When Hf2ZrTiO8 (space group #3) ((001) biaxial strain, ε_∥ = +2%, ε_⊥ = 0) is calculated with PET-MAD-S 1.6 (machine-learned potential), the strain energy is 14.36 meV atom⁻¹ and the mean biaxial stress (tension positive) is 8.225 GPa.
When HfTiN (space group #65) ((001) biaxial strain, ε = -1.5%) is calculated with PET-MAD-S 1.6 (machine-learned potential), the strain energy is 7.622 meV atom⁻¹ and the mean biaxial stress (tension positive) is -6.097 GPa.
When Ba3Al2Si2 (space group Immm) (+0.5% biaxial strain in the (001) plane) is calculated with PET-OMAD-S (machine-learned potential), the strain energy is 0.371 meV atom⁻¹ and the mean biaxial stress (tension positive) is 0.375 GPa.
When HfZrTi2O8 (space group #21) (+1.2% strain applied along the [001] axis) is calculated with MACE-MPA-0 (machine-learned potential), the strain energy is 0.878 meV atom⁻¹ and the uniaxial stress (tension positive) is 1.769 GPa.
When Zr2TiGeO8 (space group #8) ((100) biaxial strain, ε_∥ = +3%, ε_⊥ = 0) is calculated with DFT-LDA, the strain energy is 23.92 meV atom⁻¹ and the mean biaxial stress (tension positive) is 9.257 GPa.
When Li5TaO5 (space group #12) (-1.6% strain applied along the [100] axis) is calculated with GGA-PBE, the strain energy is 1.340 meV atom⁻¹ and the uniaxial stress (tension positive) is -2.363 GPa.
We ran PET-OMat-S (machine-learned potential) on TiMoN2 (space group #174) (-1% strain applied along the [11-20] axis) and found that its strain energy is 1.031 meV atom⁻¹ and its uniaxial stress (tension positive) is -3.193 GPa.
When ordered PbTe0.5S0.5 (space group #166) (+2% [11-20] uniaxial strain, lateral dimensions fixed) is calculated with MACE-MPA-0 (machine-learned potential), the strain energy is 2.607 meV atom⁻¹ and the uniaxial stress (tension positive) is 1.315 GPa.